We ran r2SCAN+SOC on Co2NiPtAl4 (R-3m) and found that its magnetic anisotropy constant K is -0.27 MJ/m³, its magnetocrystalline anisotropy energy is -0.082 meV per magnetic atom and its spin magnetization is 0.29 T.

When AsCu<sub>7</sub> (Fm-3m) is calculated with r2SCAN, the L* is 88, the a* value is 1, the CIELAB yellow-blue coordinate b* is 5 and the C*<sub>ab</sub> is 5.

We ran r2SCAN on Nd2CdGe2 (P4/mbm) and found that its interband part of Im ε(ω) at a photon energy of 0.5 eV is 20, its interband part of Im ε(ω) at a photon energy of 0.75 eV is 19, its interband part of Im ε(ω) at a photon energy of 1 eV is 18, its interband part of Im ε(ω) at a photon energy of 1.25 eV is 19, its interband part of Im ε(ω) at a photon energy of 1.5 eV is 18 and its interband part of Im ε(ω) at a photon energy of 2 eV is 23.

When Ba<sub>2</sub>LaNaS<sub>4</sub> (P2/m) is calculated with r2SCAN+rVV10, the distance to the convex hull is 51 meV atom⁻¹, the cohesive energy of the solid is 5.00 eV atom⁻¹ and the density is 4.08 g/cm³.

We ran r2SCAN on CaMn<sub>2</sub>P<sub>2</sub> (P-3m1) and found that its main component V<sub>zz</sub> of the EFG tensor at Ca is -0.52 ×10²¹ V/m², its Ca-site field-gradient asymmetry parameter is 0.04, its magnitude of the Ca quadrupole coupling constant is 0.513 MHz, its position of the highest-frequency peak in the calcium NQR spectrum is 0.110 MHz, its main component V<sub>zz</sub> of the EFG tensor at Mn is 0.79 ×10²¹ V/m² and its Mn-site field-gradient asymmetry parameter is 0.91.

When In<sub>2</sub>O<sub>8</sub>Rh<sub>3</sub> (C2/m) is calculated with r2SCAN, the bulk resistivity times mean free path along the axis where the product is largest is 122 ×10⁻¹⁶ Ω m² and the spin polarization P of the electric current is -100 %.

When Ba3Ir4Si16 (I4/mmm) is calculated with r2SCAN, the DOS at E<sub>F</sub> with SOC is 0.54 per eV per atom.

We ran r2SCAN on Ba<sub>2</sub>Cu<sub>4</sub>Sb<sub>3</sub>Sn (P-4m2) and found that its interband part of Im ε(ω) at a photon energy of 0.5 eV is 100, its interband part of Im ε(ω) at a photon energy of 0.75 eV is 31, its interband part of Im ε(ω) at a photon energy of 1 eV is 16, its interband part of Im ε(ω) at a photon energy of 1.25 eV is 8.2, its interband part of Im ε(ω) at a photon energy of 1.5 eV is 7.0 and its interband part of Im ε(ω) at a photon energy of 2 eV is 8.2.

We ran r2SCAN+U on Cl<sub>6</sub>K<sub>2</sub>NpRb (P2<sub>1</sub>/c) and found that its depth of the other spin channel's band edge below the valence band maximum is 2.38 eV and its energy separation between the spin-up and spin-down conduction band minima is 0.74 eV.

We ran r2SCAN on AgFSeSn (P4/nmm) and found that its main component V<sub>zz</sub> of the EFG tensor at F is 0.032 ×10²¹ V/m² and its F-site field-gradient asymmetry parameter is 0.00.

When AsHRb<sub>2</sub> (Cmcm) is calculated with r2SCAN+rVV10, the computed direct gap E<sub>g</sub>^dir is 1.15 eV.

We ran r2SCAN+rVV10 on KTlRuBr6 (P-31c) and found that its ΔE<sub>f</sub> is -0.83 eV atom⁻¹.

When Pd2AgZn3 (P4/mmm) is calculated with r2SCAN, the volume-specific absorption cross-section σ<sub>abs</sub>/V of a small sphere in H₂O (400–700 nm) is 33 μm²/μm³ and the volume-specific absorption cross-section σ<sub>abs</sub>/V of a small sphere in H₂O (700–1350 nm) is 2.1 μm²/μm³.

We ran r2SCAN+U on MnTaMoO6 (P42nm) and found that its mean atomic volume is 11.6 Å³/atom.

We ran r2SCAN+U+rVV10 on FeRu<sub>2</sub>(CO)<sub>6</sub>Cl<sub>6</sub>·8H<sub>2</sub>O (P-1) and found that its depth of the other spin channel's band edge below the valence band maximum is 1.16 eV and its energy separation between the spin-up and spin-down conduction band minima is 0.00 eV.

We ran r2SCAN on Ag<sub>2</sub>AlLa (Pnma) and found that its reflectivity (450 nm) is 54 %, its reflectivity (550 nm) is 58 %, its reflectivity (633 nm) is 60 % and its reflectivity (650 nm) is 60 %.